Simulation summary

amorphous InGaO_x (In/Ga = 2/1), O atom (bonded to 3 In and 1 Ga; 3.04 Å from the defect) at interstitial H (charge -1; as H on metal; nearest metals In at 1.8 Å, In at 2.2 Å, In at 2.5 Å, In at 3.0 Å and In at 3.2 Å) by HSE06 on r²SCAN geometries (remark: such values missed their lab check; a learned potential made the glass; usually not the lowest form at this charge; includes a lasting rearrangement of the glass) -> nuclear quadrupole coupling constant C_Q of ¹⁷O 3.09 MHz
underdense amorphous InGaZnO4 of density 5.53 g/cm³, O atom (of a hydroxyl; neighbours Ga at 2.12 Å (which has 5 O), In at 2.23 Å (6 O), In at 2.27 Å (5 O); H at 0.964 Å; 0.96 Å from the defect) at interstitial H (charge +1; as a hydroxyl; nearest metals In at 2.6 Å, Ga at 2.6 Å, In at 3.0 Å, Ga at 3.0 Å and Zn at 3.5 Å) by HSE06 on r²SCAN geometries (remark: such values missed their lab check; a learned potential made the glass; includes a lasting rearrangement of the glass) -> nuclear quadrupole coupling constant C_Q of ¹⁷O -6.90 MHz, asymmetry parameter η of the electric field gradient tensor 0.33
amorphous oxide with a metal composition of In:Ga:Zn = 3:1:2, O atom (bonded to 4 In at 2.10 to 2.22 Å), sample 1, generated by quenching, no defect introduced by r²SCAN with semicore states (remark: such values missed their lab check; a learned potential made the glass) -> nuclear quadrupole coupling constant C_Q of ¹⁷O -1.76 MHz
amorphous oxide with a metal composition of In:Ga:Zn = 1:2:1, O atom (bonded to 2 In and 1 Ga; 2.86 Å from the defect) at an O vacancy holding two H (charge +2; as one H on metal and a hydroxyl; the missing O was bonded to 2 In, 1 Ga and 1 Zn; nearest metals Zn at 2.0 Å, Ga at 2.1 Å, In at 2.5 Å, In at 2.9 Å and Ga at 3.2 Å) by HSE06 on r²SCAN geometries (remark: such values missed their lab check; a learned potential made the glass) -> nuclear quadrupole coupling constant C_Q of ¹⁷O 4.98 MHz